{"formula": "Ba4BiI5", "sg": "#71", "case": "shear strain of +2.25% between the [010] and [001] directions", "xc": "DFT (r2SCAN)", "mean distance to the nearest neighbour [Å]": 3.487, "shortest distance from Bi to its first shell of neighbours [Å]": 3.489, "longest distance from Bi to its first shell of neighbours [Å]": 3.593}
{"formula": "BTe", "sg": "#164", "case": "using the BSe cell parameters", "xc": "r2SCAN+D3(BJ)", "mean distance to the nearest neighbour [Å]": 1.903, "mean distance from the Te site to its 3 nearest neighbours [Å]": 2.165}
{"formula": "Hf3ZrO8", "sg": "P-4m2", "case": "-3% biaxial strain in the (001) plane, other dimensions held", "xc": "DFT (r2SCAN)", "mean distance to the nearest neighbour [Å]": 2.032, "shortest distance from Zr to its first shell of neighbours [Å]": 2.042, "longest distance from Zr to its first shell of neighbours [Å]": 2.042}
{"formula": "BaIn6Si2", "sg": "#123", "case": "using the BaIn6Al2 cell parameters", "xc": "DFT (r2SCAN)", "mean distance to the nearest neighbour [Å]": 2.968, "mean distance from the Si site to its 5 nearest neighbours [Å]": 2.835}
{"formula": "Zr6WPd", "sg": "#139", "case": "using the Nb6WPd cell parameters", "xc": "DFT (r2SCAN)", "mean distance to the nearest neighbour [Å]": 2.784, "mean distance from the Zr site to its 14 nearest neighbours [Å]": 3.025}
{"formula": "GaBP2", "sg": "#156", "case": "+1.6% biaxial strain in (11-20), no Poisson relaxation", "xc": "DFT (r2SCAN)", "mean distance to the nearest neighbour [Å]": 2.121, "shortest distance from Ga to its first shell of neighbours [Å]": 2.265, "longest distance from Ga to its first shell of neighbours [Å]": 2.389}
{"formula": "Cs2NaNbOBr5", "sg": "#107", "xc": "DFT (r2SCAN)", "mean distance to the nearest neighbour [Å]": 2.679, "lattice constant a [Å]": 7.930, "lattice constant c [Å]": 9.912, "mean distance from the Br site to its first shell of neighbours [Å]": 2.739}
{"formula": "Sb2TeO6", "sg": "#41", "xc": "DFT (r2SCAN)", "remark": "doubtful: two programs disagree under PBEsol", "mean distance to the nearest neighbour [Å]": 1.945, "lattice constant a [Å]": 4.944, "lattice constant b [Å]": 18.28}
{"formula": "PuOs2", "sg": "#194", "case": "shear strain of +0.75% between the [1-100] and [11-20] directions", "xc": "DFT-PBEsol", "mean distance to the nearest neighbour [Å]": 2.746, "shortest distance from Os to its first shell of neighbours [Å]": 2.566, "longest distance from Os to its first shell of neighbours [Å]": 2.716}
{"formula": "RePd6Au2", "sg": "C2/m", "case": "+1% biaxial strain in the (010) plane, other dimensions held", "xc": "DFT (r2SCAN)", "mean distance to the nearest neighbour [Å]": 2.739, "shortest distance from Pd to its first shell of neighbours [Å]": 2.721, "longest distance from Pd to its first shell of neighbours [Å]": 2.988}
{"formula": "wolframite-type NiMoO4", "case": "uniaxial [010] strain of +1.6%, laterally clamped", "xc": "hybrid DFT (HSE06)", "mean distance to the nearest neighbour [Å]": 1.852, "shortest distance from Ni to its first shell of neighbours [Å]": 2.049, "longest distance from Ni to its first shell of neighbours [Å]": 2.140}
{"formula": "GeSb2S4", "sg": "#160", "case": "+1.6% biaxial strain in (0001), no Poisson relaxation", "xc": "rev-vdW-DF2", "mean distance to the nearest neighbour [Å]": 2.678, "shortest distance from S to its first shell of neighbours [Å]": 2.548, "longest distance from S to its first shell of neighbours [Å]": 2.933}
{"formula": "Na5FCl4", "sg": "#139", "case": "using the Ag5FCl4 cell parameters", "xc": "DFT (r2SCAN)", "mean distance to the nearest neighbour [Å]": 2.549, "mean distance from the Na site to its first shell of neighbours [Å]": 2.648}
{"formula": "Ba2OTe", "sg": "#129", "xc": "hybrid DFT (HSE06)", "remark": "doubtful: two programs disagree under PBEsol", "mean distance to the nearest neighbour [Å]": 2.786, "shortest distance from Ba to its first shell of neighbours [Å]": 2.436}
{"formula": "ZnTa4In5", "sg": "P4/mmm", "case": "on the lattice of ZnZr4In5", "xc": "DFT (r2SCAN)", "mean distance to the nearest neighbour [Å]": 3.053, "mean distance from the Ta site to its 12 nearest neighbours [Å]": 3.114}
{"formula": "LaY5Sb6", "sg": "#12", "case": "shear strain of +4.5% between the [100] and [010] directions", "xc": "DFT (r2SCAN)", "mean distance to the nearest neighbour [Å]": 3.081, "shortest distance from Sb to its first shell of neighbours [Å]": 3.055, "longest distance from Sb to its first shell of neighbours [Å]": 3.243}
{"formula": "Cu3Se2", "sg": "R32", "case": "+3.6% biaxial strain in the (0001) plane, other dimensions held", "xc": "DFT (r2SCAN)", "mean distance to the nearest neighbour [Å]": 2.523, "shortest distance from Se to its first shell of neighbours [Å]": 2.523, "longest distance from Se to its first shell of neighbours [Å]": 2.529}
{"formula": "HfSn3O8", "sg": "#65", "case": "-2.25% biaxial strain in (100), no Poisson relaxation", "xc": "DFT-PBEsol", "mean distance to the nearest neighbour [Å]": 2.032, "shortest distance from Hf to its first shell of neighbours [Å]": 2.025, "longest distance from Hf to its first shell of neighbours [Å]": 2.054}
{"formula": "CoIr3", "sg": "#221", "case": "+2.4% biaxial strain in (001), no Poisson relaxation", "xc": "DFT (r2SCAN)", "mean distance to the nearest neighbour [Å]": 2.696, "shortest distance from Ir to its first shell of neighbours [Å]": 2.696, "longest distance from Ir to its first shell of neighbours [Å]": 2.728}
{"formula": "ScWB2", "sg": "#38", "case": "using the TiWB2 cell parameters", "xc": "DFT (r2SCAN)", "mean distance to the nearest neighbour [Å]": 2.071, "mean distance from the Sc site to its 7 nearest neighbours [Å]": 2.376}
{"formula": "Cu5Fe", "sg": "Cmmm", "xc": "DFT (r2SCAN)", "mean distance to the nearest neighbour [Å]": 2.526, "lattice constant c [Å]": 3.543}
{"formula": "In3Ga4P4As3", "sg": "R3m", "case": "-4.5% biaxial strain in the (0001) plane, other dimensions held", "xc": "hybrid DFT (HSE06)", "mean distance to the nearest neighbour [Å]": 2.393, "shortest distance from Ga to its first shell of neighbours [Å]": 2.326, "longest distance from Ga to its first shell of neighbours [Å]": 2.421}
{"formula": "SnCdSSe", "sg": "#10", "case": "-2.4% biaxial strain in (001), no Poisson relaxation", "xc": "DFT (r2SCAN)", "mean distance to the nearest neighbour [Å]": 2.794, "shortest distance from Cd to its first shell of neighbours [Å]": 2.753, "longest distance from Cd to its first shell of neighbours [Å]": 2.807}
{"formula": "ordered GaSe0.5S0.5", "sg": "#10", "xc": "DFT-PBEsol", "remark": "doubtful", "mean distance to the nearest neighbour [Å]": 2.395, "lattice constant a [Å]": 4.559, "lattice constant c [Å]": 9.907}